First-principles data

r²SCAN run on AlNiCrTi (No. 216), -2.4% uniaxial deformation along [001] finished: density = 5.530 g/cm³, mean distance to the nearest neighbour = 2.626 Å, shortest distance from Ni to its first shell of neighbours = 2.626 Å, longest distance from Ni to its first shell of neighbours = 2.626 Å, mean transverse strain = 0.963 %